Calculated properties

orthorhombic Ni2Pt2Pd [Imm2, no. 44] by EAM (force field) (remark: without LO-TO splitting) → top optical phonon 240 cm-1
hexagonal In2SeS [P-6m2, no. 187] by DFT-r2SCAN → hole mass (harmonic mean over directions) 0.253 m_e